Simulation summary

Within harmonic transition-state theory on r2SCAN+rVV10//rev-vdW-DF2, the dissociation of adsorbed SiH4 to adsorbed SiH3 and H on Ir(111) with 1.9 preadsorbed acetylacetonate ligands per nm² (1.61 nm² cell, acac: acetylacetonate) (remark: the same calculation in rev-vdW-DF2 missed its lab check on clean surfaces' barriers; the path may rise further; any barrier to entering the layer is left out; only an estimate, as no saddle converged) is found to have a log10(sr) at 300 °C, with sr the reactive sticking coefficient without blocking by the layer of -2.2.